Simulation summary

Crystal, Case, Method, Remark, Result
C2H4 adsorbed on the clean anatase TiO2(101) surface, "intact molecule, surface coverage 0.86 nm^-2", ωB97M-V//r²SCAN+rVV10, -, binding energy to the surface (negative if bound) -0.59 eV
CH2NH adsorbed on W(110), -, r²SCAN+rVV10//rev-vdW-DF2, the same calculation in rev-vdW-DF2 missed its lab check, "ΔE_ads (negative for stable adsorption) -3.18 eV; formation energy (gas-phase references: CH4, NH3, H2) -0.49 eV"
"EtSH adsorbed on hydroxylated wurtzite ZnO(0001), with 5.6 bridging OH per nm²", "intact molecule, surface coverage 0.92 nm^-2", RPBE-D3//r²SCAN+rVV10, "not checked against measurements; the slab has an unscreened polarization field; at best metastable, as a reacted form is lower in r2SCAN+rVV10; a bond of the surface opens", binding energy to the surface (negative if bound) -0.92 eV
MoO2Cl2 on Si(100)-(2×1) with each dimer atom capped by a single H, "intact molecule, surface coverage 0.85 nm^-2", ωB97M-V//r²SCAN+rVV10, "not checked against measurements; at best metastable, as a reacted form is lower in r2SCAN+rVV10", binding energy to the surface (negative if bound) -0.51 eV